First-principles data

hydroxylated α-cristobalite SiO2(101) with 4.9 single silanols per nm², reaction O-H* + O-ZrCl3* → (O)2ZrCl2* + HCl (later ligand exchange; following O-H* + ZrCl4 → O-ZrCl3* + HCl; the grafted Zr is bonded to one O and one OH of the surface), 1.63 nm² cell by rev-vdW-DF2//r²SCAN+rVV10 (remark: r2SCAN+rVV10 missed its lab check on barriers) => activation barrier 0.62 eV, ΔE‡_rev (adsorbed products) 0.13 eV, ΔE‡_overall, largest rise from any state to a subsequent one, desorption step included 0.65 eV
H/Si(110), reaction H* + H* → H2(g) (recombinative desorption) at two top atoms that face each other across a trough (Si-H and Si-H), 1.25 nm² cell by r²SCAN+rVV10 (remark: this method missed its lab check on barriers) => activation barrier 2.37 eV, ΔE‡_rev (adsorbed products) 0.11 eV
H/Ge(110), reaction GaCl3(g) + H* → GaCl2* + HCl(g) (exchange with a surface group; the two bonds swap partners) at a surface Ge atom, 1.36 nm² cell by HSE06-D3(BJ)//r²SCAN+rVV10 (remark: not checked against measurements) => energy barrier measured from the adsorbed state 1.37 eV, energy of the transition state above the separated reactants 0.55 eV, ΔE‡_rev (adsorbed products) 0.93 eV, ΔE‡_overall, largest rise from any state to a subsequent one, desorption step included 1.37 eV
β-Si3N4 (0001) slab with 6.0 surface NH2 and 6.0 surface NH per square nanometer, etch step (*N)2(*NH)SiF + HF(g) + H2O(g) → (*N)2SiF2···*NH2 + H2O(g) (HF adding across the Si-N back bond (to *NH), with H2O as the proton's relay), 1.50 nm² cell by HSE06-D3(BJ)//r²SCAN+rVV10 (remark: r2SCAN+rVV10 missed its lab check on barriers; a lower path may exist) => energy barrier from the adsorbed state 1.57 eV, ΔE_TS (relative to the separated reactants) 0.26 eV, reverse reaction barrier with an intermediate as the initial state 0.94 eV, max_(i<j) (E_j − E_i) along the reaction path, including desorption 1.57 eV
hydroxylated monoclinic ZrO2(-111), with 2.3 terminal OH, 2.3 bridging OH and 2.3 H2O per nm², reaction O-H* + SiH3(NiPr2) → O-SiH3* + HNiPr2 (first ligand exchange), 1.33 nm² cell by rev-vdW-DF2//r²SCAN+rVV10 (remark: r2SCAN+rVV10 missed its lab check on barriers; other bonds change too) => energy barrier measured from the adsorbed state 0.07 eV, energy of the transition state above the separated reactants -0.72 eV, ΔE‡_rev (adsorbed products) 0.40 eV
H-covered Si0.5Ge0.5(100) surface (2×1, 1 H on each dimer atom), etch step (*Ge)2(*SiH)Ge• + SF4(g) → (*Ge)2(*SiH)GeF + SF3(g) (the dangling bond taking F from SF4), 1.22 nm² cell by HSE06-D3(BJ)//r²SCAN+rVV10 with a ωB97M-V cluster correction (remark: r2SCAN+rVV10 missed its lab check on barriers; one random arrangement of the alloy; semilocal DFT tends to lower or remove radicals' barriers) => activation energy E_a with respect to the adsorbed reactant state 0.52 eV, ΔE_TS vs. isolated reactants 0.34 eV, ΔE_overall (maximum of later-state minus earlier-state energy, incl. desorption) 0.52 eV
amorphous HfO2 with 6.7 F/nm², etch step *HfF5 + HF(g) → *HfF5-F + H (on 1 O) (HF splitting its H-F bond), at a site where one Hf atom starts bonded to F at 1.89, F at 2.06, F at 2.09, F at 2.15, F at 2.16, O at 1.96 Å, 1.19 nm² cell by ωB97M-V//r²SCAN+rVV10 (remark: not checked against measurements; one patch of a glass that a learned potential made; one site of one small amorphous model; the surface is metastable, as it has a lower form) => energy barrier from the adsorbed state 0.28 eV, ΔE_TS (relative to the separated reactants) -0.23 eV, backward reaction barrier 0.34 eV
otherwise bare β2(2×4)-reconstructed InAs(001) surface, reaction PH3(g) + Cl* → PH2* + HCl(g) (exchange with a surface group; the molecule's H atom bonds to the surface group's Cl atom, and the rest of the molecule stays on the surface) at a surface In atom at the trench's edge, a neighbouring As bears H, 2.96 nm² cell by rev-vdW-DF2//r²SCAN+rVV10 (remark: not checked against measurements; the saddle may be that of another motion) => energy barrier measured from the adsorbed state 1.18 eV, energy of the transition state above the separated reactants 0.52 eV, ΔE‡_rev (adsorbed products) 0.01 eV, ΔE‡_overall, largest rise from any state to a subsequent one, desorption step included 1.69 eV